First-principles data

Li2ZnGeO4 in Pmn21
functional: DFT (r2SCAN)
highest longitudinal-optic (LO) polar mode frequency: 803 1/cm

GePdS2Se in C2/m, no. 12
functional: r2SCAN and r2SCAN+rVV10
highest longitudinal-optic (LO) polar mode frequency: 416 1/cm

K2NiF4-type Ca2GeO4 in I4/mmm
functional: DFT (r2SCAN)
highest longitudinal-optic (LO) polar mode frequency: 808 1/cm

BaMo2O12P2 in P21/c, no. 14
functional: DFT (r2SCAN)
highest longitudinal-optic (LO) polar mode frequency: 1137 1/cm

MgMnTeO6 in P312
functional: r2SCAN+U and HSE06
highest longitudinal-optic (LO) polar mode frequency: 757 1/cm

Hf2Pd2InSb in I-42d
functional: DFT (r2SCAN)
highest longitudinal-optic (LO) polar mode frequency: 202 1/cm

yttrium aluminium monoclinic (Al2O9Y4)
functional: DFT (r2SCAN)
highest longitudinal-optic (LO) polar mode frequency: 926 1/cm

CaGeSr in Pnma, no. 62
functional: DFT (r2SCAN)
highest longitudinal-optic (LO) polar mode frequency: 209 1/cm

F7SiY in P21, no. 4
functional: DFT (r2SCAN)
highest longitudinal-optic (LO) polar mode frequency: 849 1/cm

GeKS4Y in P21, no. 4
functional: r2SCAN and r2SCAN+rVV10
highest longitudinal-optic (LO) polar mode frequency: 448 1/cm

TeO2 in C2
functional: DFT (r2SCAN)
highest longitudinal-optic (LO) polar mode frequency: 791 1/cm

BiO6ScSr2 in P21/c, no. 14
functional: DFT (r2SCAN)
highest longitudinal-optic (LO) polar mode frequency: 677 1/cm

BF5In2 in Cm, no. 8
functional: r2SCAN and r2SCAN+rVV10
highest longitudinal-optic (LO) polar mode frequency: 1150 1/cm

BaMn2O14P4 in P-1, no. 2
functional: r2SCAN+U and HSE06
highest longitudinal-optic (LO) polar mode frequency: 1301 1/cm

Cu2GaInO4 in P-3m1, no. 164
functional: DFT (r2SCAN)
highest longitudinal-optic (LO) polar mode frequency: 734 1/cm

F3InMn in P-1, no. 2
functional: r2SCAN+U+rVV10 and HSE06
highest longitudinal-optic (LO) polar mode frequency: 421 1/cm

BLi3S3 in Pnma, no. 62
functional: DFT (r2SCAN)
highest longitudinal-optic (LO) polar mode frequency: 864 1/cm

CrMn2O5 in P2/c, no. 13
functional: r2SCAN+U and HSE06
highest longitudinal-optic (LO) polar mode frequency: 718 1/cm

CdMg5O6 in C2/m, no. 12
functional: DFT (r2SCAN)
highest longitudinal-optic (LO) polar mode frequency: 684 1/cm

Ba2La2Se5 in Cmce, no. 64
functional: r2SCAN and r2SCAN+rVV10
highest longitudinal-optic (LO) polar mode frequency: 212 1/cm

KNpO8S2 in P-1, no. 2
functional: r2SCAN and HSE06
highest longitudinal-optic (LO) polar mode frequency: 1256 1/cm

Ag2CdSiSe4 in I-42m
functional: r2SCAN and r2SCAN+rVV10
highest longitudinal-optic (LO) polar mode frequency: 427 1/cm

FeI4Rb2 in P21, no. 4
functional: r2SCAN+U+rVV10 and HSE06
highest longitudinal-optic (LO) polar mode frequency: 220 1/cm

Sr2NiWO6 in I4/m
functional: r2SCAN+U and HSE06
highest longitudinal-optic (LO) polar mode frequency: 768 1/cm